Computed values

compound, symmetry, theory, remark, enthalpy of formation [eV per atom], lab value
Mn2AlNbS6, R3, revPBE, doubtful: it includes the strain energy of another functional's geometry, -0.7, -
Ni2SeTe, P-4m2, DFT (PBE), doubtful: it includes the strain energy of another functional's geometry, -0.1, -
PtNi3Ge2Si2, Pm, DFT (PBE), -, -0.4, -
RuCo3, No. 166, PET-OMat-S (machine-learned potential), -, 0.1, -
PbV3O7, No. 11, PBE+U, -, -2.3, -
SiC (carborundum), No. 194, DFT-LDA, doubtful: it includes the strain energy of another functional's geometry, 0.5, SiC (phase not stated): formation enthalpy -65 kJ/mol (298 K)
ordered TlGaS0.75Se1.25, No. 156, optB86b-vdW, doubtful: it includes the strain energy of another functional's geometry, -0.3, -
1T-tungsten(IV) telluride, -, PET-MAD-S 1.6 (machine-learned potential), doubtful: it includes the strain energy of another functional's geometry, 0.1, "WTe2 (Pmn21): formation enthalpy -38 kJ/mol (single crystal, 298.15 K, fluorine combustion calorimetry)"
InGa5Se6, No. 8, DFT-LDA, doubtful: it includes the strain energy of another functional's geometry, -0.5, -
CoPt2Ni, No. 47, optB88-vdW, -, -0.1, -
BeGeSb2, No. 156, PET-OMAD-S (machine-learned potential), -, 0.1, -
Cu4In3ScO8, No. 12, DFT (PBEsol), -, -1.5, -